{"formula": "V₂SnO₆", "sg": "Cm, #8", "xc": "MACE-MPA-0 (machine-learned potential)", "elastic Debye temperature θ_D [K]": 472.1}
{"formula": "Ba₃As₂O₂Se₆", "sg": "P3̄m1, #164", "xc": "HSE06", "volume [Å^3/atom]": 29.3}